| Compound | Space group | System | Theory | Remark | Result |
|---|---|---|---|---|---|
| HfSiO4 | I41/amd | F on O's site next to Si on Hf's site, charge +2, spin 1/2, about C1 symmetry, nucleus: Si with 4 O at 1.57 to 1.67 Å, 1.67 Å from the atom with the most spin | PBEsol on HSE06 geometries | - | net spin on the atom (in its Voronoi cell) -0.011 electrons |
| ordered Hf0.5Zr0.5O2 | Pc, No. 7 | Si substitutional on Hf paired with an Al substitutional on Zr, polar orthorhombic phase, Hf and Zr in alternate (001) planes, charge 0, spin 1/2, about C1 symmetry, nucleus: O with 1 Si at 1.79 Å, 1 Zr at 2.50 Å and 1 Hf at 2.74 Å, with the most spin | HSE06 | a lower, rearranged state exists | principal ¹⁷O hyperfine value (smallest in size) 64.0 MHz; principal ¹⁷O hyperfine value (middle in size) 64.4 MHz; principal ¹⁷O hyperfine value (largest in size) -279 MHz; core-polarization part of the isotropic ¹⁷O hyperfine coupling 98.3 MHz |
| bare Cu(111) | - | F atom (bonded to 3 Cu of the surface; one of 3 alike) of reacted BrF3 (split into Br (on Cu) and 3 × F (on Cu)), coverage 1.14 per nm² | RPBE ΔSCF on r2SCAN+rVV10 geometries | not checked against measurements; other products may be lower | core-level F 1s binding-energy shift (relative to F bonded to Br in gaseous BrF3, a mean over 3 such atoms, after adding the adsorbate-free surface's work function) -4.75 eV |
| β-Si3N4(0001) with 6.0 F and 6.0 NH per nm² | - | etch step (*N)2SiF2 + Cl(g) → (*N)SiClF2 + *N• (Cl• breaking the Si-N back bond, from the Si side; once the site has reacted with 1 HF; the site also has a dative bond to *NH2), 1.50 nm² cell | r2SCAN+rVV10 | this method missed its lab check on barriers; any barrier to the etchant's arrival is left out; semilocal DFT tends to lower or remove radicals' barriers; the gas has taken charge in one state, which semilocal DFT tends to put too low; the saddle covers only a later part of the step; the saddle may be that of another motion | activation barrier (from the adsorbed state) 0.30 eV; overall barrier (largest rise from any state to a later one) 0.30 eV |